Calculated properties

At the HSE06 ΔSCF on r2SCAN geometries level, B on Al's site next to Ge on Al's site in wurtzite AlN (space group P63mc) (charge -1, atom: B with 3 N at 1.39 to 1.57 Å, part of the defect) (remark: such values missed their lab check, which had only other elements) shows a B 1s core-level binding energy shift relative to substitutional B on the Al site in charge state 0 of -2.07 eV.